Cs2VF6 (Fm-3m): calculated and measured properties

Lattice constant a
- calculated, r2SCAN: 8.979 Å
- lab: 9.03 Å (K2PtCl6 type)